formula & theory & remark & result \\
\hline
amorphous Si–Al–Ca–O–N (27.4 at.% Si, 10.5 at.% Al, 2.4 at.% Ca, 32.8 at.% O and 26.8 at.% N) & r²SCAN with HSE06's shift & a learned potential made the glass & computed optical band gap E$_{g}$ from the Tauc plot 5.24 eV; real part of the refractive index at 633 nm 1.790 \\
amorphous Si–B–P–O (15.5 at.% Si, 10.1 at.% B, 8.1 at.% P and 66.3 at.% O) & r²SCAN with HSE06's shift & a learned potential made the glass & computed optical band gap E$_{g}$ from the Tauc plot 7.77 eV; real part of the refractive index at 633 nm 1.483 \\
amorphous B–Si–O (19.8 at.% B, 16.8 at.% Si and 63.4 at.% O) & r²SCAN with HSE06's shift & a learned potential made the glass & computed optical band gap E$_{g}$ from the Tauc plot 8.20 eV; real part of the refractive index at 633 nm 1.443 \\
amorphous As8Se92 & r²SCAN with HSE06's shift & a learned potential made the glass; this method failed a lab check: Tauc gap, between like materials & computed optical band gap E$_{g}$ from the Tauc plot 1.48 eV \\
amorphous Ge17Si15As8Se60 & r²SCAN with HSE06's shift & a learned potential made the glass; this method failed a lab check: Tauc gap, between like materials & computed optical band gap E$_{g}$ from the Tauc plot 1.78 eV \\
amorphous Ti–Nb–Zr–O (19.4 at.% Ti, 6.5 at.% Nb, 6.5 at.% Zr and 67.7 at.% O) & r²SCAN with HSE06's shift & a learned potential made the glass & computed optical band gap E$_{g}$ from the Tauc plot 4.06 eV; real part of the refractive index at 633 nm 2.373 \\
amorphous Nb–Ti–Ta–O (17 at.% Nb, 8.3 at.% Ti, 4.5 at.% Ta and 70.2 at.% O) & r²SCAN with HSE06's shift & a learned potential made the glass & computed optical band gap E$_{g}$ from the Tauc plot 4.14 eV; real part of the refractive index at 633 nm 2.243 \\
amorphous Si81Al13B6 oxide & r²SCAN with HSE06's shift & a learned potential made the glass & computed optical band gap E$_{g}$ from the Tauc plot 7.38 eV; real part of the refractive index at 633 nm 1.470 \\
amorphous GeSe (atomic ratio Ge:Se = 43:57) & r²SCAN with HSE06's shift & a learned potential made the glass; this method failed a lab check: Tauc gap, between like materials & computed optical band gap E$_{g}$ from the Tauc plot 1.20 eV \\
amorphous Zr–Al–Ti–O (19.5 at.% Zr, 12.8 at.% Al, 3.2 at.% Ti and 64.5 at.% O) & r²SCAN with HSE06's shift & a learned potential made the glass & computed optical band gap E$_{g}$ from the Tauc plot 4.62 eV; real part of the refractive index at 633 nm 2.047 \\
amorphous Sb$_{6}$TeSe$_{3}$ & r²SCAN with HSE06's shift & a learned potential made the glass; this method failed a lab check: Tauc gap, between like materials & computed optical band gap E$_{g}$ from the Tauc plot 0.394 eV \\
amorphous Si–B–O–N (21.8 at.% Si, 18.5 at.% B, 36.4 at.% O and 23.3 at.% N) & r²SCAN with HSE06's shift & a learned potential made the glass & computed optical band gap E$_{g}$ from the Tauc plot 5.13 eV; real part of the refractive index at 633 nm 1.656 \\
amorphous Hf$_{29.8}$Mg$_{5.3}$O$_{64.9}$ & r²SCAN with HSE06's shift & a learned potential made the glass & computed optical band gap E$_{g}$ from the Tauc plot 5.45 eV; real part of the refractive index at 633 nm 2.068 \\
amorphous As39Sb17In13S31 & r²SCAN with HSE06's shift & a learned potential made the glass; this method failed a lab check: Tauc gap, between like materials & computed optical band gap E$_{g}$ from the Tauc plot 0.681 eV \\
amorphous Hf51La49 oxide & r²SCAN with HSE06's shift & a learned potential made the glass & computed optical band gap E$_{g}$ from the Tauc plot 5.45 eV; real part of the refractive index at 633 nm 2.067 \\
amorphous Zr–La–Si–O (17.8 at.% Zr, 13.5 at.% La, 4.3 at.% Si and 64.4 at.% O) & r²SCAN with HSE06's shift & a learned potential made the glass & computed optical band gap E$_{g}$ from the Tauc plot 5.37 eV; real part of the refractive index at 633 nm 2.059 \\